First-principles data

* wolframite NbInO4: TM E_f -2.37 eV per atom
* hexagonal SrAgIn intermetallic (space group P-62m): DFT (PBEsol) C33 70.67 GPa, C44 29.84 GPa, νH 0.282, aggregate compressional wave velocity VP 3.403 km s⁻¹, polycrystalline transverse sound velocity 1.875 km s⁻¹, Debye temperature from elastic constants 209.7 K